* α-cristobalite SiO2(101) surface with 4.9 single silanol groups per nm², band of the antisymmetric Si-O stretch of O bonded to La and two Si (one mode per cell) at the reacting site after the step La-O-H* + Hf(NMe2)4 → La-O-Hf(NMe2)3* + HNMe2 (earlier: LaCp3 binds at O-H and loses Cp as CpH, then H2O replaces the grafted group's Cp with OH, releasing CpH (twice)), cell covering 1.6 square nanometres: PBEsol (remark: not checked against measurements; another conformer than in r2SCAN+rVV10; other bonds also changed, which the equation doesn't show; the product may have lower forms) IR intensity per cell from the dynamic dipole normal to the surface 250 km/mol
* H-terminated Si(100)-(2×1) (one H per dimer atom), band of the antisymmetric N-C stretch of CH3 bonded to N (2 modes per cell) at the reacting site after the step Si-H* + HfCp(NMe2)3 → Si-Hf(C5H5)(NMe2)2* + HNMe2, cell covering 1.2 square nanometres: PBEsol (remark: not checked against measurements; the product may have lower forms; rough, from few k-points) infrared intensity per cell, sum of the two in-plane polarizations 54 km/mol
* (0001) surface of β-Si3N4 bearing 6.0 NH2 and 6.0 NH per square nanometer, band of the antisymmetric N-H stretch of weakly hydrogen-bonded NH2 bonded to Si (one mode per cell) at the reacting site after the step N-H* + Ru(EtCp)(dmpd) → N-Ru(EtCp)* + Hdmpd (dmpd = 2,4-dimethylpentadienyl), cell covering 1.5 square nanometres: rev-vdW-DF2 (remark: not checked against measurements; the product may have lower forms) IR intensity per cell from the dynamic dipole normal to the surface 9.1 km/mol
* clean Mo(110), band of the bend of CH bonded to two C and Co (mixed with the C-C stretch of CH bonded to two C and Co; the 3rd highest in wavenumber of 6 such; 2 modes per cell) at the reacting site after the step CoCp(CO)2 → Co(C5H5)(CO)* + CO*, cell covering 1.1 square nanometres: PBEsol (remark: not checked against measurements; the product may have lower forms) IR intensity per cell from the dynamic dipole normal to the surface 0.3 km/mol